Calculated properties

| Compound | Space group | System | Functional | Average isomer shift relative to Ru metal [mm/s] |
|---|---|---|---|---|
| Zr4MnRu3 | No. 123 | 99Ru Mössbauer effect | DFT-r2SCAN | -0.02 |